DFT results

ωB97M-V/SMD//B3LYP-D4 run on second transition state of water-phase Si-N scission in the silicon nitride model Si(NHSiH3)(NH2)2-NHSiH3 by a HF/H3PO4 etchant, 3 further explicit waters, etchant at 1 mol/L, its parts already together, associative path; at this point: Si-O forms finished: Wiberg bond index of the Si–N bond to the leaving group = 0.73, central Si atomic charge (IAO) = 1.78 e, charge of the departing N atom in the intrinsic atomic orbital basis = -1.17 e, bond order (Wiberg) of the nascent Si–O bond = 0.14
r2SCAN meta-GGA run on Mo (Im-3m), ordered alloy formed by replacing 1 out of every 16 Mo atoms with Sc, neutral Mo15Sc supercell, space group Pm-3m, uniaxial tension along [100], transverse stresses relaxed finished: volume strain ε_V in tension at ε = 1% = 0.5 %, volume strain ε_V in tension at ε = 2.5% = 1.2 %, volume strain ε_V in tension at ε = 5% = 2.5 %, volume strain ε_V in tension at ε = 7.5% = 3.6 %, volume strain ε_V in tension at ε = 10% = 4.6 %, volume strain ε_V in tension at ε = 12.5% = 5.5 %
transition-state theory with Eckart tunneling on ωB97M-V//ωB97X-D3(BJ) run on formation of IrH(Me-amd)(OH)(CO)2 from Ir(Me-amd)(CO)2 and H2O by gas-phase oxidative addition, Me-amd: N,N'-dimethylacetamidinate (remark: this method missed its lab check on rates; may be far slower at low pressure) finished: base-10 logarithm of the limiting high-pressure rate constant k_∞ in cm³ molecule⁻¹ s⁻¹ at 100 °C = -35.2, base-10 logarithm of the limiting high-pressure rate constant k_∞ in cm³ molecule⁻¹ s⁻¹ at 200 °C = -30.8, base-10 logarithm of the limiting high-pressure rate constant k_∞ in cm³ molecule⁻¹ s⁻¹ at 300 °C = -27.7, base-10 logarithm of the limiting high-pressure rate constant k_∞ in cm³ molecule⁻¹ s⁻¹ at 400 °C = -25.6
PBE0-D3(BJ) on r2SCAN+rVV10 geometries run on glassy MgSiO3, reaction Mg-O + NH3 → Mg-NH2 + H-O of one molecule with one Mg-O bond, at one typical 1.96 Å bond of the attacked MgO4 unit, leaving-group O attached to 1 Si and 3 Mg, its other bonds at 90°, 95° and 156° to this one (remark: the same calculation in r2SCAN+rVV10 missed its lab check on reaction energies; a learned potential made the glass; other bonds change too; the search is unsure in glasses with a metal; the attacked bond doesn't fully break) finished: energy of the product minus that of the free molecule plus the empty glass = 1.28 eV
DD-PBE0 on HSE06 geometries run on wurtzite ZnO (P63mc), vanadium at the zinc position, charge +1, spin 1, about C3v symmetry, nucleus: V with 4 O at 1.91 to 1.92 Å, part of the defect and with the most spin (remark: transition-metal guests' couplings missed their lab check; the orbital term is left out, and may be large) finished: Fermi contact contribution to the ⁵¹V hyperfine coupling = -114 MHz, dipolar ⁵¹V hyperfine coupling T (A∥ = a_iso + 2T) = 7.17 MHz
r2SCAN on r2SCAN+rVV10 geometries run on SiO2(101) (α-cristobalite, single SiOH: 4.9 nm⁻²), Ir atom (in a molecule with no bond to the surface; bonded to 9 C) of intact adsorbed (1,5-cyclooctadiene)(ethylcyclopentadienyl)iridium, adsorbed at a surface density of 0.61 × 10¹⁴ per cm² finished: Bader charge on Ir in the ground state = 0.47 e, Ir Bader charge (core-hole state, incl. hole charge) = 0.38 e, screening electrons gained by the adsorbate with the core hole (Bader count, which overstates charge transfer) = 0.06
r2SCAN meta-GGA run on a-In-Zn-O (cation ratio In:Zn = 5:1), In atom (bonded to 5 O; to 6 O without the defect; 3.08 Å from the defect) at interstitial H (charge -1; as a hydroxyl; nearest metals In at 2.6 Å, In at 2.7 Å, In at 2.7 Å, In at 3.0 Å and In at 3.1 Å) (remark: such values missed their lab check, which had only other elements; a learned potential made the glass; it may ionize in a larger cell; metals trap two of the electrons, and in HSE06 such forms are almost never as stable as charge +1; includes a lasting rearrangement of the glass; the sign means little, as η is near 1) finished: quadrupole coupling constant C_Q of ¹¹⁵In = 182 MHz, η (EFG) = 0.91
r2SCAN+rVV10//rev-vdW-DF2 run on HCOOH* → COOH* + H* on Ir(111) precovered with 3.9 CO/nm², simulation cell of 1.03 nm² in the surface plane (remark: the same calculation in rev-vdW-DF2 missed its lab check on clean surfaces' barriers; any barrier to entering the layer is left out) finished: transition-state energy relative to the gas-phase reactant = -0.18 eV
r2SCAN with a full core hole run on amorphous In-Ga oxide (In:Ga = 2:1), O atom (neighbours Ga at 1.88 Å (which has 4 O), In at 2.09 Å (5 O), In at 2.13 Å (5 O); 2.59 Å from the defect) at an O vacancy (charge +2; the missing O was bonded to 4 In; nearest metals In at 2.1 Å, In at 2.2 Å, In at 2.4 Å, In at 2.7 Å and In at 3.2 Å), 1 eV broadening, energy scale calibrated to ZnO's measured peak (remark: such values missed their lab check; a learned potential made the glass) finished: leading-edge position of the O K-edge XAS at σ_abs = 0.25 Mb = 531.25 eV, center of mass of the O K-edge XAS spectrum between 528 and 548 eV = 538.41 eV, O K-edge XANES peak energy (peak 1 of 5) = 533.7 eV, absorption peak position E_peak at the O K edge (peak 2 of 5) = 535.7 eV, E_peak (O K-edge absorption, peak 3 of 5) = 537.3 eV, location of the 4th of 5 maxima in the O K-edge absorption cross-section = 539.9 eV
PBEsol on HSE06 geometries run on baddeleyite-type HfO2, (Mg_Hf + W_Hf) complex, charge -1, spin 1/2, about C1 symmetry, nucleus: Hf with 7 O at 2.04 to 2.24 Å, 3.48 Å from the atom with the most spin (remark: hardly checked against measurements for such a metal; the isotropic part lacks core polarization) finished: isotropic hyperfine coupling constant of ¹⁷⁷Hf = 7.57 MHz, dipolar ¹⁷⁷Hf hyperfine coupling constant T (A∥ = a_iso + 2T) = 0.20 MHz
r2SCAN meta-GGA run on InSb (space group F-43m) doped with 4.5×10²⁰ cm⁻³ Si occupying 3.12% of the In sublattice, neutral dopants in a periodic supercell, lattice constants fixed at the undoped r2SCAN+rVV10 values, without SOC (remark: not checked against measurements) finished: ratio of doped to pristine band group velocity at the Fermi level, with supercell folding corrected for = 1.02, fraction of spectral weight remaining in the unfolded band at the Fermi surface (FS) = 95 %, relative Si weight in the band's Fermi-surface states = 5.8 %, wavefunction weight of the undoped band on the replaced atom at k_F = 1.7 %
r2SCAN meta-GGA run on monoclinic ZrO2, (Cl_O + Sc_Zr) complex, defect charge +2, O site with CN = 3, host d(O–Zr) = 2.05–2.16 Å finished: net atomic charge from Bader analysis for one O atom 1.9 Å from the center of the defect = -0.94 e, net atomic charge from Bader analysis for one O atom 2.3 Å from the center of the defect = -1.30 e, net atomic charge from Bader analysis for one O atom 2.4 Å from the center of the defect = -1.35 e, net atomic charge from Bader analysis for one O atom 2.8 Å from the center of the defect = -1.21 e, net atomic charge from Bader analysis for one O atom 2.9 Å from the center of the defect = -1.34 e, net atomic charge from Bader analysis for one Zr atom 2.9 Å from the center of the defect = 2.63 e
PBEsol on HSE06 geometries run on cubic GaAs, point defect Pt_i, +1 charge state, S = 1/2, symmetry close to C1 finished: spin population summed over all As atoms = 0.72 electrons, spin population summed over all Ga atoms = 0.17 electrons, spin population summed over all Pt atoms = 0.12 electrons
r2SCAN+rVV10 run on (100) surface of β-ZrF4, ligand transfer F* + Ga(NMe2)3 → NMe2* + GaF(NMe2)2, which hands NMe2 to a top Zr atom (originally bonded to 6 F), lateral cell area of 1.54 nm² finished: atomic charge of the reacting Zr atom at the transition state from Bader analysis = 2.78 e, atomic charge of the reacting F atom at the transition state from Bader analysis = -0.75 e, atomic charge of the reacting Ga atom at the transition state from Bader analysis = 1.74 e, atomic charge of the reacting N atom at the transition state from Bader analysis = -1.24 e
r2SCAN meta-GGA run on heavily doped InGaZnO4 (R3m) in which 1.4×10²¹ arsenic atoms per cm³ replace 11.1% of the zinc atoms, Ga/Zn layered crystal (distinct Ga and Zn layers), neutral dopant superlattice, pristine r2SCAN lattice constants, dopant site symmetry 1, without spin-orbit coupling (remark: the same calculation in HSE06 missed its lab check; another form is close in energy, and other methods may prefer it) finished: calculated bandgap shift of the undoped host with the same number of added electrons and a uniform compensating background = -0.002 eV, optical band gap widening (undoped host, same electron concentration, jellium background) = 1.354 eV, optical effective mass of the undoped host with the same number of electrons added in a jellium background = 0.465 m0, unscreened plasma energy ħω_p of the undoped host at the same electron density in jellium = 2.01 eV
r2SCAN meta-GGA run on MoSi2 (I4/mmm), free-standing 1.19 nm thick (101) film, 12 atomic layers, both faces Si-terminated and cut 0.99 Å above the next Mo layer, with 7.4 F atoms/nm² adsorbed in an ordered layer on the top face finished: geometry-optimised interlayer separation (layers 1 and 2 from the top) = 0.814 angstrom, geometry-optimised interlayer separation (layers 2 and 3 from the top) = 0.968 angstrom, geometry-optimised interlayer separation (layers 3 and 4 from the top) = 0.950 angstrom